First-principles data

[HSE06] diamond cubic Si (space group Fd-3m), interstitial Ca, charge +1, spin 1/2, about C3v symmetry, nucleus: Si with 4 Si at 2.35 to 2.36 Å, 5.98 Å from the atom with the most spin, mean of 3 alike (remark: probably depends on the cell's size): spin-up minus spin-down electron count in the atom's Voronoi cell = 0.006 electrons, s-orbital spin population in the atom's PAW sphere = 0.003 electrons, PAW-sphere p spin population of the atom = 0.001 electrons
[r²SCAN on HSE06 geometries] 4H-silicon carbide, interstitial carbon neighboring interstitial carbon, 4H polytype, charge +1, spin 1/2, about Cs symmetry, nucleus: C with 1 C at 1.39 Å and 3 Si at 1.88 to 1.89 Å, 1.39 Å from the atom with the most spin: spin-up minus spin-down electron count in the atom's Voronoi cell = 0.095 electrons
[HSE06] monoclinic hafnium oxide (space group P21/c), silicon at the hafnium position, charge +1, spin 1/2, about C1 symmetry, nucleus: Si with 5 O at 1.71 to 1.88 Å, part of the defect, 2.76 Å from the atom with the most spin: spin-up minus spin-down electron count in the atom's Voronoi cell = -0.007 electrons, s-orbital spin population in the atom's PAW sphere = -0.002 electrons, PAW-sphere p spin population of the atom = -0.004 electrons, N_d↑ − N_d↓ in the atom's PAW sphere = -0.001 electrons